{"formula": "TiSiO4", "sg": "Cmmm", "case": "in the GeSiO4 lattice", "xc": "PBE", "remark": "without LO-TO splitting", "maximum zone-center phonon frequency (no LO-TO splitting) [cm-1]": 895}
{"formula": "fluorite-type CoSi2", "sg": "Fm-3m", "xc": "rev-vdW-DF2", "remark": "without LO-TO splitting", "maximum zone-center phonon frequency (no LO-TO splitting) [cm-1]": 331}